DFT results

C14H12N2NiO4 (space group P21/c) | hybrid DFT (HSE06) | calculated minimum direct band gap: 3.23 eV | calculated Eg (with SOC): 3.22 eV
LiPbPuCl6 (space group P-31c, No. 163) | r2SCAN+rVV10 | me*: 36.00 mₑ
PdAg5Au2 (space group Cm, No. 8) | DFT (r2SCAN) | enthalpy of formation: -0.08 eV per atom
KZn2PuCl8 (space group R-3, No. 148) | r2SCAN+rVV10 | on-site magnetic moment m_Pu: 4.72 Bohr magnetons
Ti4IrSb2 (space group I4/mcm, No. 140) | DFT (r2SCAN) | DOS(EF) (with SOC): 0.51 per eV per atom
In4GeS4 (space group Pa-3, No. 205) | DFT (r2SCAN) | energy separation ΔE to the next valence band: 0.00 eV
Ta2NiTe6 (space group C2/m, No. 12) | r2SCAN+rVV10 | Im ε_inter at ħω = 0.5 eV: 8.9 | Im ε_inter at ħω = 0.75 eV: 9.3 | Im ε_inter at ħω = 1 eV: 17 | Im ε_inter at ħω = 1.25 eV: 12 | Im ε_inter at ħω = 1.5 eV: 14 | Im ε_inter at ħω = 2 eV: 13
Pd3PtAu4 (space group I4/mmm, No. 139) | DFT (r2SCAN) | N(EF): 0.52 per eV per atom